DFT results

[HSE06@PBE] tetragonal sodium carbide in I4_1/acd, under biaxial strain of +2.25% in the (001) plane, other dimensions fixed: theoretical E_g = 4.66 eV
[PBE0] cubic ScPb2TaO6 in Fm-3m: theoretical E_g = 4.76 eV
[r2SCAN] rhombohedral ordered AlP0.6Sb0.4 in R3m: theoretical E_g = 0.48 eV
[PBEsol] monoclinic KYCd2Cl8 in Cm: theoretical E_g = 3.02 eV
[PBE] Na4RuIrO6 in C2: theoretical E_g = 0.20 eV
[PBE0@PBE] orthorhombic barium nitridoborate in P2_12_12_1: theoretical E_g = 4.32 eV
[PBE0@PBE] orthorhombic osmium sesquisilicide in Pbcn, biaxially strained by +3% in the (001) plane: theoretical E_g = 2.47 eV [expt.: unstrained Os2Si3 (Ru2Si3 type, orthorhombic, Pbcn): band gap = 2.3 eV (300 K, direct)]
[PBE] orthorhombic Nb2CN in Imma, -1% [100] uniaxial strain: theoretical E_g = 0.00 eV
[LDA] orthorhombic Na4AgCl5 in Immm, -1.5% [010] uniaxial strain, lateral dimensions fixed: theoretical E_g = 2.35 eV
[HSE06@PBE] Ca4P2O in I4/mmm, +0.75% biaxial strain in the (110) plane: theoretical E_g = 2.18 eV
[RPBE] tetragonal hafnium oxide, under biaxial strain of +2% in the (110) plane, other dimensions fixed: theoretical E_g = 4.83 eV [expt.: unstrained HfO2 (phase not stated): band gap = 5.8 eV (approximate value)]
[MS2] NbSiC2 in P3m1, +2.4% uniaxial strain along [0001], other dimensions held: theoretical E_g = 0.00 eV